Crystal, Symmetry, System, Functional, N(E) within ~0.4 eV of EF [states/eV per atom]
La₅B₂N₄O₂, P1̄, "neutral La vacancy (VLa) (6-fold site), 26-atom cell", DFT-HSE06, 0.119